SOGGA predicts that BeCu₂GeSe₃S (Cm) has a mixing enthalpy with respect to I-42m BeCu₂GeS₄ and I-42m BeCu₂GeSe₄ of 3.459 meV per atom.